DFT results

| formula | space group | system | theory | remark | result |
|---|---|---|---|---|---|
| rock-salt titanium(III) nitride | Fm-3m | +3% strain along [001], no Poisson relaxation | GGA-PBEsol | - | density of states within about 0.2 eV of the Fermi level 0.423 states/eV per atom; mean Fermi velocity 7.012 10⁵ m/s; energy relative to the unstrained cell 13.85 meV/atom; uniaxial stress, positive in tension 15.85 GPa |
| MnPtAgGe | F-43m | - | DFT-LDA | - | density of states within about 0.2 eV of the Fermi level 0.393 states/eV per atom; mean Fermi velocity 5.075 10⁵ m/s; spin polarisation near the Fermi level 5.28 %; largest spin moment on one atom 3.547 μB |
| Cu2Br3 | R-3c | - | r2SCAN meta-GGA | - | density of states within about 0.2 eV of the Fermi level 0.581 states/eV per atom; spin polarisation near the Fermi level -87.51 %; largest spin moment on one atom 0.306 μB |
| cubic double perovskite ReCaBa2O6 | - | at 3 gigapascals | GGA-PBEsol | - | density of states within about 0.2 eV of the Fermi level 0.398 states/eV per atom |
| FeNiB2 | Imma | - | GGA-PBEsol | - | density of states within about 0.2 eV of the Fermi level 0.426 states/eV per atom; spin polarisation near the Fermi level -38.42 %; largest spin moment on one atom 0.806 μB |
| TiNbC2 | P4/mmm | - | r2SCAN meta-GGA | - | density of states within about 0.2 eV of the Fermi level 0.310 states/eV per atom; mean Fermi velocity 6.557 10⁵ m/s; shear modulus (Hill average) 208.8 GPa; Young's modulus (Hill average) 505.3 GPa; elastic constant C11 563.1 GPa; elastic constant C12 173.6 GPa |
| copper | Fm-3m | - | LAK | - | density of states within about 0.2 eV of the Fermi level 0.290 states/eV per atom; mean Fermi velocity 11.45 10⁵ m/s |
| NiFeMn6 | Pm-3 | - | GGA-PBE | doubtful: the average over energy may be far from the value at the Fermi level itself, and can even change the other way | density of states within about 0.2 eV of the Fermi level 1.425 states/eV per atom |
| WSnS2Se2 | P2/m | at 1 gigapascals | r2SCAN+rVV10 | - | density of states within about 0.2 eV of the Fermi level 0.346 states/eV per atom |
| TiBiFe2O6 | R3 | +3% biaxial strain in the (0001) plane | r2SCAN meta-GGA | doubtful: the average over energy may be far from the value at the Fermi level itself, and can even change the other way | density of states within about 0.2 eV of the Fermi level 0.679 states/eV per atom; spin polarisation near the Fermi level -20.66 % |
| MgCdSeTe | P4/mmm | lattice parameters set to HgMgSeTe values | GGA-PBE | - | density of states within about 0.2 eV of the Fermi level 0.140 states/eV per atom; mean Fermi velocity 5.210 10⁵ m/s |
| NiMnP | P-62m | biaxial ε∥ = -0.8%, (11-20) plane | GGA-PBE | - | density of states within about 0.2 eV of the Fermi level 0.618 states/eV per atom; spin polarisation near the Fermi level -59.47 %; largest spin moment on one atom 2.553 μB |
| GeInSbSe4 | I-4m2 | on the lattice of GeBiSbSe4 | GGA-PBEsol | doubtful | density of states within about 0.2 eV of the Fermi level 0.254 states/eV per atom |
| Ga2Ni3Ti3B | Amm2 | - | r2SCAN meta-GGA | - | density of states within about 0.2 eV of the Fermi level 0.710 states/eV per atom |
| AlPb | R-3m | - | GGA-PBEsol | - | density of states within about 0.2 eV of the Fermi level 0.459 states/eV per atom; mean Fermi velocity 12.80 10⁵ m/s |
| MoTiHf2C4 | C2/m | uniaxial strain ∥ [010]: -1.5% | GGA-PBEsol | - | density of states within about 0.2 eV of the Fermi level 0.343 states/eV per atom; energy relative to the unstrained cell 3.950 meV/atom; uniaxial stress, positive in tension -7.320 GPa |
| Pt3RhAl4 | R3 | - | vdW-DF2 | - | density of states within about 0.2 eV of the Fermi level 0.465 states/eV per atom |
| ZrTiGeSi3 | C2 | - | GGA-PBE | - | density of states within about 0.2 eV of the Fermi level 0.361 states/eV per atom |
| Si2CGe | Cm | (010) in-plane biaxial strain of +2%, no out-of-plane cell relaxation | GGA-PBE | doubtful: the k-mesh, or the interpolation on it, may be too coarse | density of states within about 0.2 eV of the Fermi level 0.140 states/eV per atom |
| TaHf2S5Se | Cm | biaxial ε∥ = +3%, (001) plane | DFT-LDA | - | density of states within about 0.2 eV of the Fermi level 0.323 states/eV per atom |
| TiZrSi2 | Pmmn | lattice parameters set to ZrTiGe2 values | GGA-PBE | - | density of states within about 0.2 eV of the Fermi level 0.441 states/eV per atom |
| NbLiS3 | R-3c | at 16 gigapascals | GGA-PBEsol | doubtful | density of states within about 0.2 eV of the Fermi level 0.107 states/eV per atom |
| TiW2ZrSi4 | Pmm2 | - | r2SCAN meta-GGA | - | density of states within about 0.2 eV of the Fermi level 0.415 states/eV per atom |
| PbSnBa2O6 | P4/mmm | - | SCAN | doubtful | density of states within about 0.2 eV of the Fermi level 0.024 states/eV per atom |